Relaxed structures from a DFT study of the reaction Ni(iPr-dad)2* → Ni(CH3CH(CH3)NCHCHNC(CH3)CH3)(iPr-dad)* + H* on Al/Ni-terminated NiAl(110) precovered with 21.9 Ni per nm²

They can include metastable forms and reference structures, such as a clean host or a free molecule. Learned potentials proposed many of the starting structures, and made any amorphous part.

A slab (Al56Ni92, net moment 5.9 μB), relaxed in rev-vdW-DF2 with the first 56 atoms held:
148
Lattice="14.112 0 0 -4.704 11.6418 0 0 0 30" pbc="T T F"
Ni 0 0 6
Ni 7.056 0 6
Al 4.704 0.832 6
Al 11.76 0.832 6
Ni 2.352 1.663 6
Ni 9.408 1.663 6
Al 0 2.495 6
Al 7.056 2.495 6
Ni 4.704 3.326 6
Ni 11.76 3.326 6
Al 2.352 4.158 6
Al 9.408 4.158 6
Ni 0 4.989 6
Ni 7.056 4.989 6
Al -2.352 5.821 6
Al 4.704 5.821 6
Ni 2.352 6.652 6
Ni 9.408 6.652 6
Al 0 7.484 6
Al 7.056 7.484 6
Ni -2.352 8.316 6
Ni 4.704 8.316 6
Al 2.352 9.147 6
Al 9.408 9.147 6
Ni 0 9.979 6
Ni 7.056 9.979 6
Al -2.352 10.81 6
Al 4.704 10.81 6
Ni 3.528 0 8.037
Ni 10.584 0 8.037
Al 1.176 0.832 8.037
Al 8.232 0.832 8.037
Ni 5.88 1.663 8.037
Ni 12.936 1.663 8.037
Al 3.528 2.495 8.037
Al 10.584 2.495 8.037
Ni 1.176 3.326 8.037
Ni 8.232 3.326 8.037
Al -1.176 4.158 8.037
Al 5.88 4.158 8.037
Ni 3.528 4.989 8.037
Ni 10.584 4.989 8.037
Al 1.176 5.821 8.037
Al 8.232 5.821 8.037
Ni -1.176 6.652 8.037
Ni 5.88 6.652 8.037
Al 3.528 7.484 8.037
Al 10.584 7.484 8.037
Ni 1.176 8.316 8.037
Ni 8.232 8.316 8.037
Al -1.176 9.147 8.037
Al 5.88 9.147 8.037
Ni -3.528 9.979 8.037
Ni 3.528 9.979 8.037
Al 1.176 10.81 8.037
Al 8.232 10.81 8.037
Al -0.035 2.454 10.043
Al 7.019 2.452 10.046
Ni 4.704 3.328 10.012
Ni 11.76 3.327 10.013
Al 2.386 4.198 10.041
Al 9.443 4.199 10.042
Al -0.015 7.47 10.046
Al 7.041 7.47 10.047
Al -2.337 10.824 10.046
Al 4.72 10.824 10.046
Ni 0.022 0.003 10.125
Ni 7.078 0.002 10.124
Al 4.724 0.822 10.062
Al 11.78 0.822 10.061
Ni 2.325 1.655 10.076
Ni 9.38 1.656 10.076
Ni 0.028 4.997 10.076
Ni 7.084 4.995 10.076
Al 4.686 5.832 10.06
Al 11.742 5.832 10.061
Ni 2.33 6.648 10.127
Ni 9.386 6.649 10.127
Ni -2.327 8.346 10.122
Ni 4.729 8.346 10.123
Al 2.353 9.146 10.064
Al 9.408 9.147 10.064
Ni -0.026 9.948 10.119
Ni 7.03 9.948 10.12
Ni 1.176 3.326 11.846
Ni 8.232 3.328 11.847
Ni 3.542 0.014 11.995
Ni 10.6 0.013 11.996
Al 3.514 2.511 12.001
Al 10.57 2.513 12.001
Al -1.16 4.142 12.001
Al 5.896 4.139 12.001
Ni -1.19 6.642 11.997
Ni 5.864 6.641 11.997
Ni 1.141 8.21 11.983
Ni 8.196 8.213 11.983
Ni -3.492 10.083 11.983
Ni 3.564 10.081 11.983
Ni 5.839 1.628 12.148
Ni 12.896 1.636 12.137
Ni 3.569 5.011 12.125
Ni 10.624 5.016 12.131
Al 3.529 7.551 12.099
Al 10.585 7.554 12.097
Al 1.174 10.737 12.091
Al 8.23 10.74 12.095
Al 1.186 0.926 12.359
Al 8.246 0.926 12.356
Al 1.169 5.728 12.365
Al 8.222 5.729 12.362
Al -1.177 9.148 12.429
Al 5.879 9.148 12.431
Ni 4.705 3.329 13.897
Ni 11.76 3.331 13.896
Ni 0.018 3.267 13.968
Ni 7.073 3.265 13.969
Ni 2.334 3.397 13.965
Ni 9.39 3.397 13.966
Ni 3.498 1.404 14.125
Ni 10.555 1.404 14.124
Ni -1.146 5.259 14.124
Ni 5.909 5.259 14.122
Ni 2.317 7.135 14.078
Ni 9.373 7.131 14.072
Ni -2.336 7.199 14.145
Ni -0.002 7.246 14.062
Ni 4.72 7.201 14.148
Ni 7.053 7.245 14.061
Ni -2.35 11.059 14.06
Ni -0.014 11.11 14.14
Ni 4.706 11.06 14.059
Ni 7.042 11.108 14.143
Ni 2.385 11.181 14.061
Ni 9.442 11.175 14.068
Ni -3.54 9.114 14.173
Ni 3.516 9.117 14.174
Ni 1.187 9.194 14.168
Ni 8.243 9.191 14.171
Ni 5.858 1.418 14.627
Ni 12.915 1.417 14.612
Ni 3.548 5.248 14.597
Ni 10.605 5.247 14.604
Ni 1.228 1.426 14.725
Ni 8.285 1.426 14.724
Ni 1.124 5.237 14.727
Ni 8.179 5.237 14.726
Ni -1.175 9.155 14.766
Ni 5.881 9.154 14.769
